Computed values

| Formula | System | Method | Remark | Result |
|---|---|---|---|---|
| bilayer of a-Al2O3 on top of a-InGaZn4O7 | Ga atom (bonded to 4 O at 1.81 to 1.96 Å; 2.9 Å from the defect's centre; 0.1 Å into the amorphous InGaZn4O7 from the interface) at an O vacancy with added F (charge +1; 0.3 Å into the amorphous Al2O3 from the interface) in a stack | r2SCAN ΔSCF on HSE06 geometries | atoms' shifts narrowly missed their lab check; one small model of the interface | Ga 2p binding energy shift relative to the average inside the defect-free amorphous InGaZn4O7 1.42 eV |
| amorphous gallium zinc oxide with an atomic Ga:Zn ratio of 5:1 | metal atom (of those within 4 Å) whose 1s level changes most at interstitial H (charge +1) | r2SCAN ΔSCF | not checked against measurements; a learned potential made the glass; without the cell's charged background, about 0.2 eV higher per unit of positive charge; some sites include a lasting rearrangement of the glass | Ga 2p ⟨ΔEb⟩ over 22 Ga sites (zero at the mean Ga binding energy of the film without defects) 0.31 eV; lower end of the range of Ga 2p binding-energy shifts ΔEb at 22 Ga sites (zero at the Ga mean of the film without defects) -0.23 eV; Eb(Ga 2p, highest of 22 Ga sites) − Eb(Ga 2p, defect-free film mean) 0.69 eV; avg. ΔBE(Ga 2p) (16 sites bonded to 4 O, vs. mean Ga BE of the defect-free film) 0.37 eV; avg. ΔBE(Ga 2p) (5 sites bonded to 5 O, vs. mean Ga BE of the defect-free film) 0.18 eV; Zn 2p ⟨ΔEb⟩ over 11 Zn sites (zero at the mean Zn binding energy of the film without defects) 0.23 eV |
| amorphous Al2O3 on amorphous InGaZnO4 | Ga atom (bonded to 6 O at 1.88 to 2.11 Å; bonded to the added O; 5.4 Å into the amorphous InGaZnO4 from the interface) at interstitial O (charge -2; 6.4 Å into the amorphous InGaZnO4 from the interface) in a stack | PBEsol ΔSCF on HSE06 geometries | atoms' shifts narrowly missed their lab check; one small model of the interface; includes a wider rearrangement of the stack | Ga 2p binding energy shift relative to the average inside the defect-free amorphous InGaZnO4 -0.82 eV; initial-state part of ΔEB(Ga 2p) w.r.t. the mean EB of interior sites in amorphous InGaZnO4 with the defect absent -0.88 eV; Ga 2p CLS, screening part (ref. mean line inside defect-free a-InGaZnO4) 0.06 eV |
| amorphous In-Ga oxide (In:Ga = 1:5) | Ga atom (with a share of the trapped electrons; neighbours O at 1.89, 1.91 and 2.03 Å; nearest metal Ga at 2.44 Å; 2.77 Å from the defect) at interstitial H (charge -1; as a hydroxyl; nearest metals Ga at 2.2 Å, In at 2.6 Å, Ga at 2.8 Å, Ga at 2.8 Å and Ga at 3.1 Å) | HSE06 ΔSCF on r2SCAN geometries | not checked against measurements; a learned potential made the glass; metals trap two of the electrons, and in HSE06 such forms are almost never as stable as charge +1; includes a lasting rearrangement of the glass; without the cell's charged background, about 0.2 eV higher per unit of positive charge | Ga 2p chemical shift in binding energy, referenced to the average of all Ga sites in the defect-free film -0.48 eV |